Simulation summary

r2SCANh gives Ni6BaKCs4O12 (space group P-1, triclinic) a ΔEf of -1.47 eV per atom.